[Boltzmann equation in the hybrid HSE06] Be₅CO₅ (Imm2), temperature: 300, grain: 20: average lattice thermal conductivity at room temperature from the Boltzmann transport equation (HSE06) = 35.59 W/(m K), average phonon linewidth-to-frequency ratio at room temperature from the Boltzmann transport equation with HSE06 = 4.67 %, average lattice thermal conductivity at room temperature for a grain size of 20 nm (HSE06) = 13.6 W/(m K)
[r²SCAN+rVV10] Th3As2Se (Immm): mean atomic volume = 26.6 Å^3/atom
[r²SCAN] Mg₂NiZnGeSi (Pmm2): formation enthalpy = -0.22 eV/atom
[HSE06] InTeSe (P2₁/c): calculated band-gap energy = 1.35 eV
[vdW-DF-cx] GeSeS (Pnna): calculated band-gap energy = 0.50 eV
[r²SCAN] Co₂AlSi₂ (P3m1): magnetic moment per atom = 0.00 Bohr magnetons per atom
[r²SCAN] Mn4CuGa2 (I4/mmm), (103) surface: vacuum work function = 4.08 eV
[r²SCAN+rVV10] La₄Be₅B₁₁O₂₇F (P1): shear elastic modulus = 119 GPa, Young modulus = 290 GPa
[r²SCAN+rVV10] CsAu₂Cd₂ (I4/mmm): formation enthalpy = -0.21 eV/atom
[HSE06] In2TeSe (R3m): calculated band-gap energy = 0.80 eV
[r²SCAN] NaGa₂As₂ (R3̄m): shear elastic modulus = 27 GPa, Young modulus = 69 GPa
[r²SCANh] Ba₄Ni₃O₉ (P321): mean atomic volume = 14.1 Å^3/atom
[r²SCAN] Mo5Si2As (I4/mcm), (110) surface: vacuum work function = 4.84 eV
[Boltzmann equation in r²SCAN, with Sr's mass set to 138.9] SrLaAlSiO₆ (F4̄3m), temperature: 600, mass of: Sr, mass: 138.9: r2SCAN Boltzmann-transport lattice thermal conductivity κ_lat at 600 K, averaged over x, y and z, with the mass of one element artificially changed = 6.90 W/(m K), phonon thermal conductivity κ_ph in the highest-κ direction at 600 K, from the Boltzmann equation with r2SCAN and a modified mass for one element = 6.90 W/(m K), lattice thermal conductivity along the least conductive direction at 600 K (BTE, r2SCAN, one element's atomic mass modified) = 6.90 W/(m K), ratio of maximum to minimum directional lattice thermal conductivity at 600 K from the Boltzmann transport equation with r2SCAN and an altered atomic mass for one element = 1.00, direction-averaged κ_L at 600 K without isotope scattering (r2SCAN phonon BTE, modified atomic mass for one element) = 6.90 W/(m K), r²SCAN BTE mode-averaged phonon linewidth normalized by frequency at 600 K with mass substitution on one element = 3.90 %
[HSEsol] AgNiCoO₄ (P2/m): calculated band-gap energy = 1.50 eV
[r²SCAN] orthorhombic perovskite CaCoO₃ (0 2 1) surface: vacuum work function = 5.96 eV
[r²SCAN+U] FeMoO₃ (R32): ρ_calc = 5.99 g/cm3, signed distance to the hull of all other phases (positive above) = 17 meV/atom
[r²SCAN] Be₃Sn₂P₄Se (I4̄m2): magnetic moment per atom = 0.00 Bohr magnetons per atom
[HSE06, on the structure from r²SCAN+U] Nb2VO4 (Pnnm): high-frequency dielectric constant (HSE06) = 9.41
[r²SCAN+rVV10] Y4Rh3PtSbTe3 (R3m): shear elastic modulus = 50 GPa, Young modulus = 130 GPa
[Boltzmann equation in r²SCAN+rVV10] Sn₂As₃P (Pbam): relative coherence contribution to the lattice thermal conductivity at room temperature (BTE, r2SCAN) = 0.77 %, anisotropy factor κ_lat(max)/κ_lat(min) at room temperature from the BTE with the r2SCAN meta-GGA = 16.71, 300 K lattice thermal conductivity (LTC) in the lowest-κ direction from r2SCAN Boltzmann transport calculations = 1.07 W/(m K), average phonon broadening relative to mode frequency at room temperature from the BTE with the r2SCAN functional = 0.56 %, average lattice thermal conductivity at room temperature from the Boltzmann transport equation with r2SCAN = 7.31 W/(m K)
[r²SCAN+rVV10] In₄C₆Te₅ (P3̄m1): shear elastic modulus = 22 GPa, Young modulus = 58 GPa
[r²SCAN, Reuss's bound at 300 K] Sn₃GeO₈ (Immm): r2SCAN Reuss-averaged bulk modulus at room temperature = 199.8 GPa
[Boltzmann equation in PET-MAD, on a structure that the potential relaxed and DFT didn't] LiScSn (F4̄3m), temperature: 300, grain: 50: isotropic average of the lattice thermal conductivity κ_l at room temperature from MLP-based BTE calculations = 36.66 W/(m K), BTE-calculated κ_latt in the direction of easiest heat flow at room temperature (ML interatomic potential) = 36.66 W/(m K), phonon thermal conductivity κ_ph in the direction where it is lowest, from the Boltzmann equation with an ML potential at room temperature = 36.66 W/(m K), anisotropy factor κ_lat(max)/κ_lat(min) at room temperature from the BTE with MLIP force constants = 1.00, κ_L,avg (300 K, isotopically pure, BTE, MLIP) = 38.43 W/(m K), average phonon linewidth as a percentage of frequency at room temperature from a BTE calculation with a machine learning potential (MLP) = 1.01 %